Task: estimate the r2SCAN result for lithium at the gallium position in Al3 Ba3 Ga2 (P63/mmc) (1/8 substitution).
Answer: substitution energy E_sub 1.41 eV

Task: estimate the r2SCAN result for the B1 Fe3 (010) surface (Pnma) (slab thickness = 16.3 Å).
Answer: calculated band gap Eg 0.00 eV

Q: What does r2SCAN give for Mg6 S5 Se1 (C2/m) (remark: doubtful)?
A: The effective mass of electrons is 0.34 mₑ.

Q: What does r2SCAN+D3(BJ) give for O substituting for F (site 1 of 4) in Au3F8 (P21/c) (3.12% O)?
A: The unit-cell edge length a is 5.174 angstrom, the cell parameter along the b axis is 10.60 angstrom, the c lattice constant is 7.650 angstrom, the average of the 2 shortest interatomic distances from the doping site is 1.922 angstrom and the volumetric strain based on volume per atom is -0.877 %.

Task: estimate the HSE06 result for As substituting for Al in MoSi2-type Au2Al (I4/mmm) (1 in 9).
Answer: average DOS within approximately ±0.4 eV of the Fermi level 0.220 states/eV per atom

Q: What does HSE06 give for a neutral molybdenum-on-niobium antisite defect in Cu1 Mo1 Nb2 (P4/mmm) (pure-element reservoirs, 32-atom supercell) (remark: doubtful: it includes the strain energy of another functional's geometry)?
A: The E_f is 0.56 eV.

Task: estimate the r2SCAN result for neutral interstitial carbon in Ag3 Pt2 (P2/m) (simulation box of 40 atoms).
Answer: largest displacement magnitude among host-lattice atoms 0.224 angstrom

Q: What does vdW-DF3-opt2 give for Cd8 Mg1 (I4/mmm)?
A: The average DOS within approximately ±0.4 eV of the Fermi level is 0.357 states/eV per atom.